{"compound": "ZnInF3", "space_group": "Pm-3m, cubic", "method": "HSE06 hybrid DFT", "calculated band gap [eV]": 3.59}
{"compound": "perovskite barium stannate", "experimental value": "band gap = 3.1 eV (perovskite)", "method": "HSE06 hybrid DFT", "calculated band gap [eV]": 2.51}
{"compound": "AgCu2I3", "space_group": "Imm2, orthorhombic", "method": "HSE06 hybrid DFT", "calculated band gap [eV]": 2.49}
{"compound": "NiAs-type nickel bismuthide", "experimental value": "band gap = 0 eV (B8_1, a metal, no gap)", "method": "DFT (PBE)", "calculated band gap [eV]": 0.00}
{"compound": "FeAsP3", "space_group": "C2/c, monoclinic", "method": "HSE06 hybrid DFT", "calculated band gap [eV]": 1.71}
{"compound": "Ba2LaNbO5(O2)", "space_group": "Fmm2, orthorhombic", "system": "spin-restricted", "method": "r2SCAN meta-GGA", "calculated band gap [eV]": 2.95}
{"compound": "CsRbSn2I5Cl", "space_group": "Pmc21", "method": "r2SCAN meta-GGA", "calculated band gap [eV]": 1.06}
{"compound": "HfSiS4", "space_group": "C2/m, monoclinic", "method": "HSE06 hybrid DFT", "calculated band gap [eV]": 2.15}